First-principles data

With HISS, we obtain for Mn4AlC2As(11-20) [P-6m2] (slab thickness = 5.8 Å) a calculated E_gap of 0.00 eV.

Calculations on Ca2Mg5Y(100) [I4/mmm] (slab thickness = 5.3 Å) with r2SCAN yield a calculated E_gap of 0.00 eV.

With HISS, we obtain for Cu2SiTe3 [Cc] a calculated E_gap of 1.08 eV.

With HSE06, we obtain for Mg3Zn2In(110) [P4/mmm] (slab thickness = 6.9 Å) a calculated E_gap of 0.00 eV.

Calculations on ScZrZn2(110) [P4/mmm] (slab thickness = 9.2 Å) with HSEsol+SOC yield a calculated E_gap of 0.00 eV.

Calculations on Y6MnSn2(10-10) [P-62m] (slab thickness = 20.9 Å) with r2SCAN yield a calculated E_gap of 0.00 eV.

With r2SCAN, we obtain for Pu2Pt2In [P4/mbm] (remark: not the ground state) a calculated E_gap of 0.00 eV.

With HSE06, we obtain for K2LiBP2 [C2/m] a calculated E_gap of 2.38 eV.

Calculations on the (100) surface of KLi2F3 [I4/mmm] (3.8 Å film) with r2SCAN yield a calculated E_gap of 6.84 eV.

Calculations on ordered Ta0.5Nb0.5W(110) [P4/mmm] (slab thickness = 6.8 Å) with HSE06 yield a calculated E_gap of 0.00 eV.

Calculations on B2 TiRu(110) [Pm-3m] (slab thickness = 6.5 Å) with PBEsol yield a calculated E_gap of 0.00 eV. When bulk TiRu (B2, Pm-3m) is measured, the band gap is 0 eV (a metal, no gap).

With HISS, we obtain for RbSnInCl6 [P312] a calculated E_gap of 4.22 eV.

Calculations on Np2Rh2In(100) [P4/mbm] (slab thickness = 3.7 Å) with HSE06 yield a calculated E_gap of 0.00 eV.

Calculations on LaAg2Zn2 [I4/mmm] with HSE12s yield a calculated E_gap of 0.00 eV.

With HSE12, we obtain for ordered Ba0.5Sr0.25Ca0.25O [P4/mmm] a calculated E_gap of 3.98 eV.

Calculations on Cd2As2O7 [P-1] with r2SCAN yield a calculated E_gap of 2.43 eV.